First-principles data

crystal	space group	functional	remark	ΔH_mix relative to Ba3Sc2S6 (Fmmm) and Sr3Sc2S6 (Fmmm) [meV atom⁻¹]
tetragonal BaSr2Sc2S6	I4mm, No. 107	PBEsol	doubtful: the cell and its end members may not have kept one structure	-4.724